Simulation summary

## fluorinated m-ZrO<sub>2</sub> (001) bearing 7.5 bridge-bonded F per nm², recoil ejection of ZrF from the surface, kick along the outward normal to the group ZrF as a whole with ligands that it shared with its neighbours, which has 4 Zr-O, 1 Zr-F and 1 F-Zr bonds to the surface and whose Zr lies 1.14 Å below the highest atom, 1.07 nm² cell at 0 K
r2SCAN+rVV10 on r2SCAN geometries results
remark: not checked against measurements
frozen-atom removal energy (to take neutral ZrF far away with every atom frozen): 20.24 eV

## Q³ α-cristobalite SiO<sub>2</sub>(101) surface (4.9 SiOH nm⁻²), band of the O-H stretch of hydrogen-bonded OH bonded to Si (the lower in wavenumber of 2 such; one mode per cell) at the reacting site after the step Hf-O-H* + GaMe3 → Hf-O-GaMe2* + CH4 (earlier: HfCl4 binds at O-H and loses Cl as HCl, then H2O replaces the grafted group's Cl with OH, releasing HCl (three times)), 1.6 nm² cell
rev-vdW-DF2 results
remark: the product may have lower forms
mean length of the stretching bonds: 1.011 Å

## NiAl (Pm-3m), randomly placed Ge atoms on Al sites, 25.0 per 100 lattice sites, or 50% of the Al sites
PBEsol results
root-mean-square displacement of the atoms from their lattice sites: 0.10 Å
largest principal strain against the perfect crystal at equal volume (in any cell, uncertain by up to 2 points): 0.7 %

## BaTiO3 (P4mm), tetragonal perovskite structure, in tension along [101], other stresses relaxed
RPBE results
remark: in r2SCAN the structure is unstable, or nearly so, even before it's strained; the structure may change to another form before the highest stress
true tensile stress (at 5.3% tensile strain): 2.57 GPa

## gas-phase dissociative ionization e⁻ + MnCp(CO)2(CNMe) → Mn(CO)2(CNMe) + Cp⁺ + 2 e⁻, CNMe: methyl isocyanide
PBE0-D3(BJ)//ωB97X-D3(BJ) results
remark: the double hybrid and the other functionals disagree
thermochemical threshold energy at 0 K: 12.46 eV

## intermediate of the gas-phase ligand exchange between TaI<sub>5</sub> and Al(N(CH<sub>3</sub>)<sub>2</sub>)3 giving Ta(N(CH<sub>3</sub>)<sub>2</sub>)I4 and Al(N(CH<sub>3</sub>)<sub>2</sub>)2I, singlet, with both the old and the new bonds
PW6B95-D3(BJ)//ωB97X-D3(BJ) results
remark: not checked against measurements
enthalpy at 298 K relative to the separated reactants: -130.5 kJ/mol

## Ga<sub>3</sub>AlP<sub>4</sub> (P-43m), Rh atom occupying a Ga lattice site, an ordered alloy
DD-RSH-CAM results
remark: less sure for a partly filled d or f shell; a lower state may be missing
transition level above valence band (+1/0): 0.60 eV
transition level below conduction band (+1/0): 1.77 eV
transition level above valence band (0/-1): 1.08 eV
transition level below conduction band (0/-1): 1.30 eV

## initially clean HfN(100) after adsorption of 4.9 F atoms per nm², 0.81 nm² cell
r2SCAN+rVV10 results
remark: from a provisional projection; r2SCAN+rVV10's magnetism here may be an artefact
mean ICOHP of the intact back bonds to N before the modification (surface Hf bonded to 1 F of the added atoms): -4.08 eV
mean ICOHP of the intact back bonds to N after the modification (surface Hf bonded to 1 F of the added atoms): -3.60 eV

## Sr-Hf co-doped wurtzite AlN with 12.5% Sr and 12.5% Hf on the cation sites, stress-free, one quasi-random Al36Sr6Hf6N48 cell, uniform polarization reversal through the layered hexagonal structure
r2SCAN+rVV10 results
remark: this method missed its lab check; real films switch at far lower fields
intrinsic coercive field from the path's steepest slope (forward): 29.4 MV/cm
intrinsic coercive field from the path's steepest slope (backward): 26.6 MV/cm

## alpha-quartz GeO<sub>2</sub> (P3<sub>1</sub>21), Fe interstitial
DD-RSH-CAM results
distance from the Fe atom to its nearest neighbour, O (charge +4): 1.80 Å
distance from the Fe atom to its nearest neighbour, O (charge +3): 2.00 Å
distance from the Fe atom to its nearest neighbour, O (charge +2): 2.00 Å
distance from the Fe atom to its nearest neighbour, O (charge 0): 1.88 Å
distance from the Fe atom to its nearest neighbour, O (charge -2): 1.97 Å

## amorphous oxide with a metal composition of In:Ga:Zn = 1:1:2, Zn atom (bonded to 4 O; 3.89 Å from the defect) at an O vacancy holding two H (charge 0; as two H on metals; the missing O was bonded to 1 In, 1 Ga and 2 Zn; nearest metals In at 2.1 Å, Zn at 2.1 Å, Zn at 2.1 Å, Ga at 2.5 Å and Zn at 3.4 Å)
r2SCAN results
remark: such values missed their lab check; a learned potential made the glass
quadrupole coupling C_Q of ⁶⁷Zn: 22.7 MHz
field-gradient asymmetry η: 0.62

## hexagonal La<sub>2</sub>O<sub>3</sub>, vanadium atom occupying a La lattice site, net spin 3 μB at charge -1 and 4 μB at charge -2, in a metastable form at charge -1
HISS results
remark: it has rearranged away from the named sites; this method missed its lab check
transition level above valence band (-1/-2): 5.41 eV
transition level below conduction band (-1/-2): 0.49 eV